DFT results

Q: What does r2SCAN+rVV10 give for the band of the umbrella of CH3 bonded to N (one mode per cell) at the reacting site after the step O-H* + (O)2Hf(NEtMe)2* → (O)3Hf(NEtMe)* + HNEtMe (earlier: Hf(NEtMe)4 binds at O-H and loses NEtMe as HNEtMe, then the grafted group loses NEtMe as HNEtMe to another O-H) on amorphous SiO₂ with a surface OH density of 4.1 nm⁻² (1.5 nm² cell) (remark: not checked against measurements; one small patch, and a learned potential made the glass; the product may have lower forms)?
A: The per-cell infrared absorption intensity for light polarized normal to the surface is 2.4 km/mol.

Task: estimate the DFT (PBEsol) result for the band of the antisymmetric Ge-Si stretch of SiH2 bonded to two Ge (one mode per cell) at the reacting site before the step SiH2* → Si* + H2(g) (bridging the two atoms of one dimer (Ge and Ge)) on otherwise H-covered Si(001)-2×1, with its top layer of Ge (2.4 nm² cell) (remark: not checked against measurements; less sure, as it couples to atoms that were held).
Answer: per-cell infrared absorption intensity for light polarized normal to the surface 0.0 km/mol

Q: What does rev-vdW-DF2 give for the band of the Al-O stretch of OH bonded to two Al (the higher in wavenumber of 2 such; one mode per cell) at the reacting site after the step O-SiMe3* + TiCl4 → O-TiCl3* + SiMe3Cl (earlier: SiMe3(NMe2) binds at O-H and loses NMe2 as HNMe2) on hydroxylated α-Al₂O₃(0001) surface with 15.3 bridging OH groups per nm² (1.4 nm² cell) (remark: not checked against measurements; the product may have lower forms; less sure, as it couples to atoms that were held)?
A: The per-cell infrared absorption intensity for light polarized normal to the surface is 2.9 km/mol.

Task: estimate the DFT (PBEsol) result for the band of the antisymmetric C-H stretch of CH3 bonded to O (2 modes per cell) at the reacting site before the step OMe* + H* → MeOH (earlier: MeOH dissociates at a bond to H) on uncovered (110) face of molybdenum (1.1 nm² cell) (remark: not checked against measurements).
Answer: per-cell infrared absorption intensity for light polarized normal to the surface 0.1 km/mol

Task: estimate the DFT (PBEsol) result for the band of the rock of CH3 bonded to O (4 modes per cell) at the reacting site after the step N-H* + Si(nPr)(OMe)3 → N-Si(nPr)(OMe)2* + MeOH on β-Si₃N₄(0001) with NH₂ and NH coverages of 6.0 and 6.0 nm⁻² (1.5 nm² cell) (remark: not checked against measurements; the product may have lower forms).
Answer: per-cell infrared absorption intensity for light polarized normal to the surface 14 km/mol

Task: estimate the r2SCAN+rVV10 result for the band of the umbrella of CH3 bonded to C (3 modes per cell) at the reacting site before the step O-SiH2(NHtBu)* + H2O → O-SiH2(OH)* + tBuNH2 (earlier: SiH2(NHtBu)2 binds at O-H and loses NHtBu as tBuNH2) on amorphous InGaZnO₄ with a surface OH density of 6.9 nm⁻² (1.2 nm² cell) (remark: not checked against measurements; one small patch, and a learned potential made the glass).
Answer: per-cell infrared absorption intensity for light polarized normal to the surface 12 km/mol

Task: estimate the rev-vdW-DF2 result for the band of the rock of CH3 bonded to Si (mixed with the antisymmetric Si-C stretch of CH3 bonded to Si; the 3rd highest in wavenumber of 3 such; 3 modes per cell) at the reacting site after the step S-H* + SiMe3(NMe2) → S-SiMe3* + HNMe2 on Ge(100)-(2×1) with 0.5 ML SH and 0.5 ML H (one of each on every dimer, SH all on one side of the row) (1.3 nm² cell) (remark: not checked against measurements; the product may have lower forms).
Answer: per-cell infrared absorption intensity for light polarized normal to the surface 0.6 km/mol

Q: What does r2SCAN+rVV10 give for the band of the C-H stretch of CH3 bonded to N (the 2nd highest in wavenumber of 3 such; one mode per cell) at the reacting site after the step SiMe3* → SiMe2* + Me* (earlier: SiMe3(NMe2) dissociates at its bond to NMe2) on uncovered (0001) face of ruthenium (1.0 nm² cell) (remark: not checked against measurements; the product may have lower forms)?
A: The per-cell infrared absorption intensity for light polarized normal to the surface is 0.3 km/mol.